{"formula": "V_Ta in a-TaN", "case": "site average", "xc": "RPBE on r2SCAN geometries", "remark": "not checked against measurements; a learned potential made the glass; sites were chosen for an easy hop of the host's atom", "vacancy migration barrier via a neighboring Ta atom [eV]": 1.51}